Calculations on a neutral Mg-on-Pd antisite in BaMgPdZn (R3m) (32-atom cell, from the pure elements) with DFT-PBEsol yield a formation energy E_f of 1.64 eV. With DFT (r2SCAN), we obtain for Ti4TaN4 (I4/m, tetragonal) a ΔEf of -1.70 eV atom⁻¹. With HISS, we obtain for a neutral N vacancy (site 3 of 6) in ZrTi4NbN6 (P3m1) (48-atom cell) (remark: doubtful: the cells may differ in a second way, such as a distortion that only some of them made, so their differences needn't come from the stated change) an average DOS within approximately ±0.4 eV of the Fermi level of 0.307 states/eV per atom. Calculations on Ca2Hf3O8(100) (C2/m, monoclinic) (5.2 Å thin film) with hybrid DFT (HSE06) yield an ionization potential (IP) of 5.07 eV. Calculations on a selenium atom occupying an arsenic lattice site in Ga6N2P3As (P3m1, trigonal) (1/4 substitution) with hybrid DFT (HSE06) yield a computed gap between the highest occupied and lowest unoccupied levels of 0.000 eV. Calculations on the neutral antimony vacancy (site 3 of 4) in Zr3Pd4Sb4 (P1, triclinic) (supercell of 33 atoms) with DFT (r2SCAN) yield an avg. 1NN radial relaxation around the defect (+ outward, − inward) of -0.137 Å and a largest host-atom relaxation distance of 0.235 Å. Calculations on an iodine atom occupying a sulfur lattice site (site 4 of 4) in TaS4 (C2/c, monoclinic) (1/32 substitution) with MS1 (remark: doubtful: it includes the strain energy of another functional's geometry) yield a substitutional energy of 0.30 eV. With SevenNet-l3i5 (machine-learned potential), we obtain for Co4In3Sn4Pb (Amm2, orthorhombic) a polycrystalline shear modulus in the Voigt-Reuss-Hill approximation of 23.13 GPa, an E_VRH of 63.77 GPa, a highest phonon frequency at q = 0 for the cell used in the calculation of 198.0 cm-1, a mixing energy relative to CoInSn and CoSnPb in the P4/mbm structure of 6.987 meV/atom, a Hill-averaged Poisson ratio of 0.378 and a polycrystalline longitudinal elastic wave velocity vl of 3.591 km s⁻¹. With hybrid DFT (HSE06), we obtain for LaPdCuGa(11-20) (R3m, rhombohedral) (8.7 Å thin film) an average DOS within approximately ±0.2 eV of the Fermi level of 0.518 states/eV per atom. With hybrid DFT (HSE06), we obtain for the (10-10) surface of Mg2RhSi (P63/mmc) (3.6 Å film) (remark: doubtful) an average DOS within approximately ±0.2 eV of the Fermi level of 0.264 states/eV per atom. Calculations on a neutral Y-on-Mn antisite in YMn2B2 (I4/mmm) (25-atom cell, from the pure elements) with MACE-MPA-0 (machine-learned potential) yield a formation energy E_f of 2.94 eV. Calculations on the (110) surface of Ti2WRu (P4/mmm) (10.9 Å film) with DFT-PBEsol yield a specific surface energy of 2.86 J/m². Calculations on CdSnAsSb(010) (Cc, monoclinic) (13.4 Å thin film) with HSEsol yield an ionization potential (IP) of 5.12 eV. Calculations on K2NaIrH6 (Fm-3m, cubic) with DFT (r2SCAN) yield a ΔEf of -0.46 eV atom⁻¹. Calculations on a thin (0001)-oriented layer of VCo3 (approximately 14 Å thick) with optB88-vdW (remark: doubtful) yield a computed E_gap of 0.00 eV. With DFT (r2SCAN), we obtain for the neutral iridium vacancy in NaCaIrH6 (F-43m, cubic) (supercell of 72 atoms) (remark: doubtful: the moment doesn't fit the electron count, so bands are partly filled on this k-mesh) a M_tot per cell of 0.852 Bohr magnetons and a largest local spin magnetic moment μ_spin of 0.031 Bohr magnetons. With optB88-vdW, we obtain for Ir4Rh(110) (I4/m, tetragonal) (4.3 Å thin film) an average DOS within approximately ±0.2 eV of the Fermi level of 1.845 states/eV per atom. Calculations on ordered Ta0.5Nb2.5B4 (C2, monoclinic) with PET-MAD-S 1.6 (machine-learned potential) yield an atomic volume of 10.5 Å3/atom. With DFT (r2SCAN), we obtain for 2H-Au(11-20) (5.7 Å thin film) (remark: doubtful) an average DOS within approximately ±0.2 eV of the Fermi level of 0.461 states/eV per atom. Calculations on a mercury atom occupying a gallium lattice site in D03 Fe3Ga (Fm-3m, cubic) (with 25% mercury) with LDA (VWN) yield a M_tot per cell of 24.11 Bohr magnetons and a largest local spin magnetic moment μ_spin of 2.455 Bohr magnetons. Calculations on WNi3Ru (Cm, monoclinic) with DFT (r2SCAN) yield an atomic volume of 12.2 Å3/atom. With DFT-PBEsol, we obtain for a platinum atom occupying a gold lattice site in Sc4AuCu2Ga (R-3m, rhombohedral) (1/4 substitution) an average DOS within approximately ±0.4 eV of the Fermi level of 0.746 states/eV per atom. With DFT (r2SCAN), we obtain for ordered Ta0.25Nb0.75Zn (I4mm, tetragonal) an average DOS within approximately ±0.4 eV of the Fermi level of 0.786 states/eV per atom and a mixing energy relative to TaZn and NbZn in the P4/nmm structure of 0.664 meV/atom. With r²SCAN+D4, we obtain for Mg2Zn3Al2(010) (C2/m, monoclinic) (10.2 Å thin film) a work function of 4.19 eV.